Compound	Space group	Case	experiment	Functional	Remark	Result
Ga4Al2PSb2As3	No. 1	-	-	r²SCAN	-	hole effective mass (harmonic mean over directions) 0.210 m_0; mixing enthalpy with respect to R3 Ga4Al2PAs5 and R3 Ga4Al2PSb5 14.41 meV per atom
Cu2MoSe4	No. 121	-	-	r2SCAN+rVV10	-	hole effective mass (harmonic mean over directions) 0.720 m_0
Sc2InGa4AlAs8	No. 6	-	-	PBEsol	-	hole effective mass (harmonic mean over directions) 0.205 m_0; mixing enthalpy with respect to Pm In3Ga4AlAs8 and Pm Sc3Ga4AlAs8 6.951 meV per atom
KBaSb	No. 216	-	-	PBEsol	doubtful	hole effective mass (harmonic mean over directions) 1.048 m_0
Sr2Sc2Ag2TeSe5	No. 8	-	-	r2SCAN+rVV10	-	hole effective mass (harmonic mean over directions) 0.761 m_0
Ca2Ge3O8	No. 12	-	-	PBEsol	doubtful	hole effective mass (harmonic mean over directions) 2.416 m_0
GeN3Br	No. 11	-	-	PBEsol	-	hole effective mass (harmonic mean over directions) 1.484 m_0; shear modulus (VRH average) 8.22 GPa; Young's modulus (Voigt–Reuss–Hill average) 19.95 GPa; maximum zone-centre phonon frequency ω_max of the modelled cell 2230 cm-1; Poisson's ratio (Hill) 0.213; polycrystalline longitudinal sound velocity 2.493 km/s
YTlSeTe	No. 187	-	-	r²SCAN	-	hole effective mass (harmonic mean over directions) 0.270 m_0
Ca2ScBiO6	No. 14	-	-	MS1	-	hole effective mass (harmonic mean over directions) 1.838 m_0
GeAsF5	No. 1	-	-	r2SCAN+rVV10	doubtful: two programs disagree under rev-vdW-DF2	hole effective mass (harmonic mean over directions) 2.539 m_0
Cs2SrSn2Se4	No. 12	-	-	SG4	-	hole effective mass (harmonic mean over directions) 0.526 m_0
NaTaOCl4	No. 12	ultrathin sheet, thickness of 2 layers	-	rev-vdW-DF2	doubtful: two programs disagree under rev-vdW-DF2	hole effective mass (harmonic mean over directions) 2.645 m_0
MgAg2SiTeS3	No. 8	-	-	r2SCAN+D4	-	hole effective mass (harmonic mean over directions) 0.821 m_0
SrCa2V2O8	No. 12	-	-	r²SCAN	doubtful: two programs disagree under PBEsol	hole effective mass (harmonic mean over directions) 2.242 m_0
Li2La4AgAuO4Se4	No. 121	-	-	r²SCAN	-	hole effective mass (harmonic mean over directions) 0.578 m_0; mixing enthalpy with respect to P-4m2 LiLa2AgO2Se2 and P-4m2 LiLa2AuO2Se2 -0.251 meV per atom
TlHgInCl6	No. 149	-	-	LAK	-	hole effective mass (harmonic mean over directions) 0.936 m_0
YCuS2	No. 156	-	-	r²SCAN	-	hole effective mass (harmonic mean over directions) 0.550 m_0
CaIn2S4	No. 97	-	-	GAM	-	hole effective mass (harmonic mean over directions) 0.865 m_0
Cs2TeI4	No. 139	-	-	TASK	doubtful	hole effective mass (harmonic mean over directions) 7.673 m_0
WMoS2Se2	Pmc21	sheet, 2 layers	-	r2SCAN+D3(BJ)	-	hole effective mass (harmonic mean over directions) 1.160 m_0
CdBr2	P63mc	sheet, 2 layers	-	rVV10	doubtful	hole effective mass (harmonic mean over directions) 0.933 m_0
Cs2MgZnTl2F8	Amm2	-	-	GAM	-	hole effective mass (harmonic mean over directions) 1.568 m_0; mixing enthalpy with respect to I4mm CsMgTlF4 and I4mm CsZnTlF4 0.232 meV per atom
Ca4Tl4S4Br3Cl	No. 160	-	-	vdW-DF-C09	-	hole effective mass (harmonic mean over directions) 0.553 m_0
InBiS	No. 12	ultrathin sheet, thickness of 2 layers	-	r2SCAN+D3(BJ)	-	hole effective mass (harmonic mean over directions) 0.172 m_0
K2HgTe2	No. 12	-	-	LDA	-	hole effective mass (harmonic mean over directions) 0.952 m_0
In2AlPAs2	No. 119	-	-	LDA	-	hole effective mass (harmonic mean over directions) 0.085 m_0
CsIBrF	No. 139	-	-	r²SCAN	doubtful	hole effective mass (harmonic mean over directions) 1.740 m_0
In2Ga7BN10	P1	-	-	r²SCAN	-	hole effective mass (harmonic mean over directions) 0.407 m_0; mixing enthalpy with respect to Cm InGa4N5 and Cm InB4N5 49.68 meV per atom
SnBiSbTe4	No. 10	ultrathin sheet, thickness of 2 layers	-	LAK	-	hole effective mass (harmonic mean over directions) 0.363 m_0
K2Sb2STe2Se	No. 1	-	-	PBEsol	-	hole effective mass (harmonic mean over directions) 0.374 m_0; mixing enthalpy with respect to P1 K2Sb2SSe3 and P1 K2Sb2STe3 10.76 meV per atom
Pb5CdS6	P-3m1	-	-	LDA	-	hole effective mass (harmonic mean over directions) 0.206 m_0
TiO2	No. 194	-	TiO2 (anatase, I41/amd): hole mass 0.8 m_e (298 K)	BEEF-vdW	doubtful	hole effective mass (harmonic mean over directions) 1.498 m_0